{"compound": "TS1 for OH⁻-induced cleavage of the Si-Si bond of the Si cluster model SiH(SiH3)2-SiH3 in water", "system": "2 further explicit waters, etchant at 1 mol/L, associative path; at this point: Si-O forms", "method": "B3LYP-D4/C-PCM", "internuclear distance of the scissile Si–Si bond to the leaving group [angstrom]": 2.338, "magnitude of the imaginary frequency ν‡ [1/cm]": 100, "forming Si–O bond distance [angstrom]": 2.235, "∠(incoming group···central atom–leaving group) [°]": 82}
{"compound": "amorphous In-Ga-Zn-O (In:Ga:Zn = 1:3:6)", "system": "O atom (neighbours Ga at 1.92 Å (which has 5 O), Zn at 1.97 Å (5 O), Zn at 1.98 Å (4 O), Zn at 2.08 Å (4 O)), defect-free, quenched sample 5", "method": "r2SCAN ΔSCF", "remark": "not checked against measurements; a learned potential made the glass", "core-electron binding energy shift ΔCEBE of O 1s from the O mean in the defect-free film [eV]": -0.10}
{"compound": "rearranged form of bare monoclinic HfO2(001)", "system": "recoil ejection of Hf from the surface, kick 50° from the outward normal at a random open azimuth to the Hf atom, which has 5 Hf-O bonds to the surface and lies 0.92 Å below the highest atom, 1.06 nm² cell at 0 K, one trajectory after a recoil of 41.04 eV, the departing fragment being the kicked atoms with any ligands that hung on them, less any that have broken away", "method": "r2SCAN molecular dynamics", "remark": "may be off, as the trajectory didn't conserve energy well", "height of the departing fragment above its starting position at 113.46 fs [angstrom]": 3.52, "height of the departing fragment above its starting position at 140.83 fs [angstrom]": 4.00, "height of the departing fragment above its starting position at 188.01 fs [angstrom]": 4.50, "height of the departing fragment above its starting position at 240.77 fs [angstrom]": 5.00}
{"compound": "unpassivated (0001) face of hexagonal La2O3", "system": "ordered monolayer of the thiol C4H10S (R-SH → RS* + H*, R = butyl, H* on a surface anion), 4.99 molecules per nm², 2 per cell", "method": "optB88-vdW on rev-vdW-DF2 geometries", "remark": "not checked against measurements; includes a rearrangement of the surface", "SAM formation energy per molecule vs the unfunctionalized surface and gas-phase precursor (negative if exothermic) [eV]": -1.29}
{"compound": "α-quartz SiO2", "system": "S(O)–Ga(Si) complex, charge 0, spin 1/2, about C1 symmetry, nucleus: Ga with 3 O at 1.76 to 1.79 Å and 1 S at 2.34 Å, part of the defect, 2.34 Å from the atom with the most spin", "method": "PBEsol on HSE06 geometries", "C_Q(⁶⁹Ga) [MHz]": 51.1, "Voronoi atomic spin population ρ [electrons]": -0.005}
{"compound": "InGaZnO4", "space_group": "P2/m", "system": "Zn(Ga)–W(In) complex, Ga and Zn ordered in rows, charge +1, spin 1/2, on the In site with 6 O at a mean 2.19 Å, about C1 symmetry, nucleus: In with 6 O at 2.14 to 2.31 Å, 3.34 Å from the atom with the most spin, mean of 2 alike", "method": "HSE06", "C_Q(¹¹⁵In) [MHz]": 224, "EFG asymmetry parameter η": 0.61, "Voronoi atomic spin population ρ [electrons]": 0.015, "net s-electron spin within the atom's projector augmented-wave sphere [electrons]": 0.012, "p-projected spin magnetization within the atom's PAW sphere [electrons]": 0.004, "d contribution to the site's PAW-sphere spin magnetisation [electrons]": 0.001}
{"compound": "ZnO", "system": "S(O)–Cu(Zn) complex, charge +2, spin 1/2, about C1 symmetry, nucleus: O with 4 Zn at 1.94 to 1.98 Å, 4.84 Å from the atom with the most spin", "method": "HSE06", "isotropic ¹⁷O hyperfine constant A_iso [MHz]": -3.61, "uniaxial hyperfine constant b of the oxygen-17 nucleus (A∥ = a + 2b) [MHz]": -1.93, "eQV_zz/h at the ¹⁷O nucleus [MHz]": 0.77, "EFG asymmetry parameter η": 0.65, "Voronoi atomic spin population ρ [electrons]": 0.011, "p-projected spin magnetization within the atom's PAW sphere [electrons]": 0.009}
{"compound": "rutile SnO2", "space_group": "P42/mnm", "system": "Pd on Sn's site, charge +1, spin 1/2, about C2v symmetry, nucleus: Sn with 6 O at 2.02 to 2.27 Å, 2.27 Å from the atom with the most spin, mean of 2 alike", "method": "DD-PBE0 on HSE06 geometries", "remark": "the isotropic part lacks core polarization", "isotropic component of the tin-119 hyperfine tensor [MHz]": 67.1, "anisotropic ¹¹⁹Sn hyperfine coupling constant b (A∥ = a + 2b) [MHz]": 4.09}